Hf3Zr2N5 (space group R-3m) by MACE-MPA-0 (machine-learned potential) => elastic stiffness c44 151.4 GPa, Voigt-Reuss-Hill Poisson ratio ν_VRH 0.287, longitudinal sound speed in the polycrystalline material 6.306 km/s, transverse elastic wave velocity in the polycrystal 3.444 km/s, elastic-constant Debye temperature TD 500.9 K
InScN2 (space group P3m1), same cell size and shape as InAlN2 by PET-OMat-S (machine-learned potential) => elastic stiffness c44 20.30 GPa
K3SI (space group R3) by PET-MAD-S 1.6 (machine-learned potential) => elastic stiffness c44 9.67 GPa, Voigt-Reuss-Hill Poisson ratio ν_VRH 0.292, longitudinal sound speed in the polycrystalline material 3.109 km/s, transverse elastic wave velocity in the polycrystal 1.684 km/s, elastic-constant Debye temperature TD 159.6 K
TiTaW2Mo4 (space group P4/mmm) by EAM (force field) => elastic stiffness c44 113.7 GPa
Pb2CGe (space group P-4m2) by PET-OMat-S (machine-learned potential) => elastic stiffness c44 29.39 GPa, Voigt-Reuss-Hill Poisson ratio ν_VRH 0.346, longitudinal sound speed in the polycrystalline material 3.121 km/s, transverse elastic wave velocity in the polycrystal 1.513 km/s, elastic-constant Debye temperature TD 170.8 K
Ni2AgGe (space group Fm-3m) by PBEsol => elastic stiffness c44 17.36 GPa, Voigt-Reuss-Hill Poisson ratio ν_VRH 0.471, longitudinal sound speed in the polycrystalline material 4.399 km/s, transverse elastic wave velocity in the polycrystal 1.026 km/s, elastic-constant Debye temperature TD 149.5 K
CdZnGe2O6 (space group R3) by SevenNet-l3i5 (machine-learned potential) => elastic stiffness c44 19.63 GPa, Voigt-Reuss-Hill Poisson ratio ν_VRH 0.333, longitudinal sound speed in the polycrystalline material 5.146 km/s, transverse elastic wave velocity in the polycrystal 2.573 km/s, elastic-constant Debye temperature TD 384.7 K
HfTiC2 (space group P4/mmm) by PET-OMAD-S (machine-learned potential) => elastic stiffness c44 131.4 GPa
HgCdS2 (space group P3m1), same cell size and shape as HgZnS2 by PET-OMat-S (machine-learned potential) => elastic stiffness c44 8.22 GPa
AgNiPI (space group R3m) by PET-OMat-S (machine-learned potential) => elastic stiffness c44 1.92 GPa, Voigt-Reuss-Hill Poisson ratio ν_VRH 0.430
InGaS2 (space group P-6m2) by MACE-MPA-0+D3(BJ) (machine-learned potential) => elastic stiffness c44 13.42 GPa
ScTaO4 (space group I-4m2) by MACE-MPA-0 (machine-learned potential) => elastic stiffness c44 40.73 GPa, Voigt-Reuss-Hill Poisson ratio ν_VRH 0.349, longitudinal sound speed in the polycrystalline material 6.346 km/s, transverse elastic wave velocity in the polycrystal 3.058 km/s, elastic-constant Debye temperature TD 429.7 K
Ga2AlP2Sb (space group P3m1) by PBE => elastic stiffness c44 34.72 GPa, Voigt-Reuss-Hill Poisson ratio ν_VRH 0.247, Vickers hardness predicted by an empirical model 5.903 GPa, longitudinal sound speed in the polycrystalline material 5.333 km/s, transverse elastic wave velocity in the polycrystal 3.092 km/s, elastic-constant Debye temperature TD 355.7 K
Ba2LiGaO4 (space group P4/mmm) by SevenNet-0 (machine-learned potential) => elastic stiffness c44 21.39 GPa, Voigt-Reuss-Hill Poisson ratio ν_VRH 0.308, longitudinal sound speed in the polycrystalline material 4.768 km/s, transverse elastic wave velocity in the polycrystal 2.510 km/s, elastic-constant Debye temperature TD 328.2 K
CsCl-type HfPt by rSCAN => elastic stiffness c44 47.17 GPa, Voigt-Reuss-Hill Poisson ratio ν_VRH 0.414, longitudinal sound speed in the polycrystalline material 3.764 km/s, transverse elastic wave velocity in the polycrystal 1.445 km/s, elastic-constant Debye temperature TD 185.8 K
L12 TiZn3 by LDA => elastic stiffness c44 89.58 GPa, Voigt-Reuss-Hill Poisson ratio ν_VRH 0.317, longitudinal sound speed in the polycrystalline material 5.230 km/s, transverse elastic wave velocity in the polycrystal 2.710 km/s, elastic-constant Debye temperature TD 376.0 K